* F diffusion along the fcc-Ir (001) Σ5 twist grain boundary: r2SCAN (remark: this method missed its lab check) segregation energy referenced to the solute's lowest-energy site in bulk Ir (negative values favor segregation) -1.60 eV